DFT results

Within ωB97M-V/SMD//B3LYP-D4, Ge-Si hydrolysis TS in water, GeH2(SiH3)-SiH3 cluster model of SiGe (2 further explicit waters, in pure water, direct path with no adduct; at this point: Ge-O forms, Ge-Si breaks and H transfer) is found to have a Ge-Si Wiberg bond order (bond to the leaving group) of 0.38, an intrinsic atomic orbital charge on the central Ge of 0.50 e, an intrinsic atomic orbital charge on the leaving Si of -0.12 e and a Ge-O Wiberg bond order (forming bond) of 0.46.
Within ωB97M-V/SMD//B3LYP-D4, the second intermediate formed as aqueous H2O2 oxidizes the Ge-Si bond of Ge(SiH3)(OH)2-SiH3 (cluster model of SiGe) (6 further explicit waters, etchant at 1 mol/L, multistep oxidation; at this point: with the bond whole) is found to have a Ge-Si Wiberg bond order (bond to the leaving group) of 0.34, an intrinsic atomic orbital charge on the central Ge of 0.50 e and an intrinsic atomic orbital charge on the leaving Si of 0.86 e.
the first transition state (TS1) along the pathway by which HF breaks the Ge–Si bond of Ge(SiH3)(OH)2-SiH3 (a cluster representing SiGe) in water (6 further explicit waters, etchant at 1 mol/L, associative path; at this point: Ge-F forms) was studied in ωB97M-V/SMD//B3LYP-D4, where its Ge-Si Wiberg bond order (bond to the leaving group) equals 0.94, its intrinsic atomic orbital charge on the central Ge equals 0.86 e, its intrinsic atomic orbital charge on the leaving Si equals 0.43 e and its Ge-F Wiberg bond order (forming bond) equals 0.09.